ωB97M-V//ωB97X-D3(BJ) run on SiH(NH2)2⁺ + H + 2e⁻ channel in electron ionization of gaseous SiH2(NH2)2 (remark: not checked against measurements) finished: thermochemical threshold E_th(0 K) = 9.72 eV
PBE0-D3(BJ)//ωB97X-D3(BJ) run on gas-phase dissociative ionization e⁻ + SnCl3(NHtBu) → SnCl3 + NHtBu⁺ (rearranged) + 2 e⁻ (remark: not checked against measurements) finished: thermochemical threshold E_th(0 K) = 7.67 eV
CCSD(T)//ωB97X-D3(BJ) run on gas-phase dissociative electron attachment e⁻ + GeMe(NH2)2 → GeMe(NH2) + NH2⁻ (remark: not checked against measurements) finished: thermochemical threshold E_th(0 K) = 1.15 eV
r2SCAN-D4//ωB97X-D3(BJ) run on gas-phase electron-impact dissociative ionization Ta(SiCl3)Cl4 + e⁻ → Ta(SiCl3)Cl3⁺ (rearranged) + Cl + 2e⁻ (remark: not checked against measurements) finished: thermochemical threshold E_th(0 K) = 10.99 eV
PBE0-D3(BJ)//ωB97X-D3(BJ) run on gas-phase electron-impact dissociative ionization IO + e⁻ → O⁺ + I + 2e⁻ (remark: not checked against measurements) finished: thermochemical threshold E_th(0 K) = 16.12 eV
PBE0-D3(BJ)//ωB97X-D3(BJ) run on the gas-phase dissociative ionization e⁻ + SiCl3(NSi2H6) → SiCl3⁺ + NSi2H6 + 2 e⁻ (remark: not checked against measurements) finished: thermochemical threshold E_th(0 K) = 12.70 eV
B2GP-PLYP-D3(BJ)//ωB97X-D3(BJ) run on the gas-phase dissociative electron attachment e⁻ + Hf(MeCp)(NMe2) → Hf(MeCp)⁻ + NMe2 (remark: not checked against measurements; a ground state's spin is unsure; spin-contaminated) finished: thermochemical threshold E_th(0 K) = 3.70 eV
CCSD(T)//ωB97X-D3(BJ) run on F atom elimination from HfF2Cl upon gas-phase electron capture to leave the HfFCl⁻ anion (remark: not checked against measurements) finished: thermochemical threshold E_th(0 K) = 5.57 eV
ωB97M-V//ωB97X-D3(BJ) run on gas-phase ion-pair formation e⁻ + tBuBr → CH3CBr(CH2)CH3⁺ (rearranged) + H⁻ + e⁻, parent molecule: tert-butyl bromide (remark: not checked against measurements) finished: thermochemical threshold E_th(0 K) = 10.28 eV
CCSD(T)//ωB97X-D3(BJ) run on the gas-phase dissociative ionization e⁻ + GeMeCl → GeMe⁺ + Cl + 2 e⁻ (remark: not checked against measurements) finished: thermochemical threshold E_th(0 K) = 11.13 eV
B2GP-PLYP-D3(BJ)//ωB97X-D3(BJ) run on gas-phase dissociative ionization e⁻ + SiCpMe3 → SiMe3⁺ + Cp + 2 e⁻ (remark: not checked against measurements) finished: thermochemical threshold E_th(0 K) = 9.42 eV
B2GP-PLYP-D3(BJ)//ωB97X-D3(BJ) run on gas-phase dissociative electron attachment e⁻ + B(allyl)Me2 → BMe2⁻ + allyl (remark: not checked against measurements) finished: thermochemical threshold E_th(0 K) = 3.72 eV